We ran HSE06 on KAsS2 [Cc] and found that its calculated band-gap energy is 2.8 eV.
When hexagonal Ag2Ca [P63/mmc, no. 194] is calculated with a learned potential, which relaxed it where DFT didn't, the MLIP-relaxed volume is 21.70 A^3/atom, the ML-potential formation energy at its own relaxed geometry is -0.215 eV atom⁻¹ and the MLIP E_hull (MLIP-relaxed structure) is 6 meV atom⁻¹.
When monoclinic potassium tetrafluoropalladate(II) (K2PdF4) [C2/m, no. 12] is calculated with an independent-particle absorption spectrum (r2SCAN, shifted to HSE06's gap) (remark: by direct transitions alone, 0.09 eV above the indirect gap), the E(α = 1 μm⁻¹) is 4.35 eV.
When monoclinic AgCuLu2Te4 [Cm, no. 8] is calculated with HSE06, the calculated band-gap energy is 1.3 eV.
When triclinic Cl6OSZr [P-1, no. 2] is calculated with HSE06, the calculated band-gap energy is 4.5 eV.
We ran HSE06 on rhombohedral GaInSe2 [R3m, no. 160] and found that its calculated band-gap energy is 1.4 eV.
When orthorhombic Cu2Ga2LiY [Cmmm, no. 65] is calculated with r²SCAN, the phonon-limited resistivity along the most conductive direction at 300 K is 15.75 μΩ-cm, the resistivity anisotropy ρ_max/ρ_min is 2.44, the Ziman resistivity ρe-ph at T = 77 K (r²SCAN) is 4.07 μΩ-cm, the temperature coefficient of resistivity (TCR) due to electron-phonon scattering at 300 K, calculated with r2SCAN is 0.355 % per K, the r2SCAN Drude scattering time τ at 300 K is 8.2 fs and the r2SCAN plasma frequency is 5.23 eV.
We ran HSE06+D3 on orthorhombic indium selenochloride (InSeCl) [Pmmn, no. 59] and found that its volume is 25 A^3/atom.
We ran PBEsol on Ca2Pd3Be [R-3m] and found that its room-temperature resistivity is 12 μΩ-cm.
We ran r2SCAN, of the electrons alone, at long wavelengths on rhombohedral dilithium cyanamide (Li2CN2) [R-3m, no. 166] and found that its optical refractive index is 1.676 and its birefringence is 0.429.
When monoclinic F2H2O2Si [P21/c, no. 14] is calculated with r2SCAN+rVV10, the enthalpy of formation is -2.3 eV atom⁻¹.
We ran r²SCAN on tetragonal CdPd2Pt [P4/mmm, no. 123] and found that its net magnetic moment μ is 0.0 μB/atom.